Calculated properties

Within DFT-r2SCAN, the (100) surface of WFeB (Pnma) (ending in B over Fe) is found to have a tensile surface stress averaged over directions of 4.6 N/m.
Within DFT-r2SCAN, the B4 Co4 Tb1 (101) surface (P42/nmc) (outermost layer half a plane of Tb2B2, subsurface Co) is found to have a tensile surface stress averaged over directions of 3.5 N/m.
the La3 N5 Se2 Ta2 (110) surface (I4/mmm) (outermost layer half a plane of N, subsurface La3Ta2NSe2) was studied in DFT-r2SCAN, where its tensile surface stress averaged over directions equals -0.1 N/m.
the Al1 I4 Tl1 (100) surface (P21/c) (outermost layer 2 I, subsurface Tl) was studied in r2SCAN+rVV10, where its tensile surface stress averaged over directions equals 0.2 N/m.
Within DFT-r2SCAN, the (210) surface of GeV4S8 (F-43m) (ending in S (out of VS) over S (out of 3 S), V, 2 S (out of 3 S), V (out of VS) and Ge) is found to have a tensile surface stress averaged over directions of 0.7 N/m.
Within r2SCAN+rVV10, the Ga2 Sn1 Te1 (110) surface (I-42d) (outermost layer Ga2 Sn1 Te1, subsurface Ga2 Sn1 Te1) is found to have a tensile surface stress averaged over directions of 0.5 N/m.
Within DFT-r2SCAN, the Ir8 Mn1 (100) surface (I4/mmm) (outermost layer half a plane of MnIr2, subsurface 3 Ir) is found to have a tensile surface stress averaged over directions of 2.6 N/m.
the Ca1 Mn1 Sn1 (101) surface (P4/nmm) (outermost layer Sn, subsurface Mn) was studied in DFT-r2SCAN, where its tensile surface stress averaged over directions equals 0.2 N/m.
the Co1 Ge1 Sc1 (100) surface (Pnma) (outermost layer Sc, subsurface Co) was studied in DFT-r2SCAN, where its tensile surface stress averaged over directions equals 1.5 N/m.
the Ag1 Al2 Zn1 (10-14) surface (R-3m) (outermost layer Ag1 Al2 Zn1, subsurface Ag1 Al2 Zn1) was studied in DFT-r2SCAN, where its tensile surface stress averaged over directions equals 2.9 N/m.
Within DFT-r2SCAN, the (11-20) surface of Sr3CaIrO6 (R-3c) (ending in 2 Sr over 2 O) is found to have a tensile surface stress averaged over directions of 0.5 N/m.
Within DFT-r2SCAN, the Au4 In2 Pd1 (221) surface (Cmmm) (outermost layer Au4 In2 Pd1, subsurface Au4 In2 Pd1) is found to have a tensile surface stress averaged over directions of 2.2 N/m.
Within r2SCAN+rVV10, the Cl4 Zr1 (100) surface (P2/c) (outermost layer Cl, subsurface Cl and Zr) is found to have a tensile surface stress averaged over directions of 0.0 N/m.
the wurtz-stannite Cu2MgSiS4 (110) surface (outermost layer MgS, subsurface CuS) was studied in DFT-r2SCAN, where its tensile surface stress averaged over directions equals -0.2 N/m.
Within DFT-r2SCAN, the (111) surface of Mg2VN3 (C2/c) (ending in N over Mg2VN2) is found to have a tensile surface stress averaged over directions of 2.1 N/m.
Within r2SCAN+rVV10, the (1-10) surface of Nb2S9 (P-1) (ending in S over S and 2 S) is found to have a tensile surface stress averaged over directions of 0.1 N/m.
Within DFT-r2SCAN, the O3 Sb2 (110) surface (Pccn) (outermost layer Sb, subsurface O) is found to have a tensile surface stress averaged over directions of 0.0 N/m.
Within DFT-r2SCAN, the Ba1 Sn2 (10-11) surface (P-3m1) (outermost layer Sn, subsurface Ba) is found to have a tensile surface stress averaged over directions of 1.0 N/m.
Within DFT-r2SCAN, the Bi12 O20 Sn1 (310) surface (I23) (outermost layer Bi (out of Bi2O4), subsurface half a plane of O, O, 2 O, half a plane of O, BiO4 (out of Bi2O4) and Bi2O) is found to have a tensile surface stress averaged over directions of 0.2 N/m.
the Hg1 S2 Zn1 (010) surface (Pmc21) (outermost layer HgS, subsurface Zn) was studied in DFT-r2SCAN, where its tensile surface stress averaged over directions equals 0.2 N/m.
Within DFT-r2SCAN, the C15 ZrZn2 (100) surface (Fd-3m) (outermost layer half a plane of Zn, subsurface Zr) is found to have a tensile surface stress averaged over directions of 1.5 N/m.
Within DFT-r2SCAN, the Ni6 Sn1 Y12 (100) surface (Im-3) (outermost layer 4 Y, subsurface Ni) is found to have a tensile surface stress averaged over directions of 0.4 N/m.
Within DFT-r2SCAN, the Ga4 Pt2 Sc3 (010) surface (C2/m) (outermost layer Ga4 Pt2 Sc3, subsurface Ga4 Pt2 Sc3) is found to have a tensile surface stress averaged over directions of 1.9 N/m.
the Mn3 Sb1 Te3 (11-20) surface (P63/m) (outermost layer half a plane of Sb, subsurface Mn) was studied in r2SCAN+rVV10, where its tensile surface stress averaged over directions equals 1.1 N/m.